{"compound": "ordered BiSbSe1.5Te1.5", "space_group": "Cm", "system": "uniaxial strain ∥ [010]: -1%", "method": "PBE+D3(BJ)", "distance from Se to its farthest first-shell neighbor [angstrom]": 2.893, "avg. transverse strain εT [%]": 0.341}
{"compound": "ordered WSe1.25Te0.75", "space_group": "Cm", "system": "+0.8% (100) biaxial strain", "method": "PBE+D3(BJ)", "distance from Se to its farthest first-shell neighbor [angstrom]": 2.558, "lattice strain perpendicular to the (100) planes [%]": -0.330}
{"compound": "YCuSe2", "space_group": "P2_1/c", "system": "-3% (100) biaxial strain", "method": "DFT-PBEsol", "distance from Se to its farthest first-shell neighbor [angstrom]": 2.489, "lattice strain perpendicular to the (100) planes [%]": 3.100}
{"compound": "PbSe", "space_group": "Cmcm", "system": "at 1 GPa", "method": "rev-vdW-DF2", "distance from Se to its farthest first-shell neighbor [angstrom]": 3.078, "relative volume variation [%]": -2.619}
{"compound": "monoclinic Cr3Se4", "system": "uniaxial strain ∥ [010]: +1.6%", "method": "DFT-PBE", "distance from Se to its farthest first-shell neighbor [angstrom]": 2.667, "avg. transverse strain εT [%]": -0.452}
{"compound": "ordered Cd0.75Zn0.25Se", "space_group": "P2_1", "system": "uniaxial strain ∥ [001]: +0.5%", "method": "DFT-r2SCAN", "distance from Se to its farthest first-shell neighbor [angstrom]": 2.679, "avg. transverse strain εT [%]": -0.179}
{"compound": "Ca2SeSO6", "space_group": "Pmn2_1", "system": "+3.6% (001) biaxial strain", "method": "DFT-PBE", "distance from Se to its farthest first-shell neighbor [angstrom]": 1.731, "lattice strain perpendicular to the (001) planes [%]": -4.075}
{"compound": "Nb2TiVSe8", "space_group": "C2/m", "system": "+1.5% (001) biaxial strain", "method": "DFT-PBEsol", "distance from Se to its farthest first-shell neighbor [angstrom]": 2.578, "lattice strain perpendicular to the (001) planes [%]": -0.757}
{"compound": "ZrPdSe4", "space_group": "P2/m", "system": "uniaxial strain ∥ [001]: +2.4%", "method": "rev-vdW-DF2", "distance from Se to its farthest first-shell neighbor [angstrom]": 2.699, "avg. transverse strain εT [%]": -0.729}
{"compound": "BiSb3Se4Te2", "space_group": "Pm", "system": "+3% (001) biaxial strain", "method": "PBE+D3(BJ)", "distance from Se to its farthest first-shell neighbor [angstrom]": 2.976, "lattice strain perpendicular to the (001) planes [%]": -3.367}
{"compound": "As2Se3", "space_group": "C2/m", "system": "-1% (100) biaxial strain", "method": "PBE+D3(BJ)", "distance from Se to its farthest first-shell neighbor [angstrom]": 2.963, "lattice strain perpendicular to the (100) planes [%]": 0.649}
{"compound": "ordered GeS0.5Se0.5", "space_group": "Pmn2_1", "method": "rev-vdW-DF2", "distance from Se to its farthest first-shell neighbor [angstrom]": 2.594}
{"compound": "ordered ZnS0.2Se0.6Te0.2", "space_group": "Imm2", "method": "DFT-PBEsol", "distance from Se to its farthest first-shell neighbor [angstrom]": 2.449}
{"compound": "ordered AlSe0.5S0.5", "space_group": "Pmn2_1", "system": "uniaxial strain ∥ [100]: +1.6%", "method": "DFT-PBE", "distance from Se to its farthest first-shell neighbor [angstrom]": 2.464, "avg. transverse strain εT [%]": -0.335}
{"compound": "NbW3Se8", "space_group": "Pmm2", "system": "uniaxial strain ∥ [100]: -3%", "method": "r2SCAN+D3(BJ)", "distance from Se to its farthest first-shell neighbor [angstrom]": 2.592, "avg. transverse strain εT [%]": 0.550}
{"compound": "CuSe2", "space_group": "Pnnm", "system": "-0.8% biaxial strain in the (001) plane", "method": "DFT-PBEsol", "distance from Se to its farthest first-shell neighbor [angstrom]": 2.524, "lattice strain perpendicular to the (001) planes [%]": 0.950}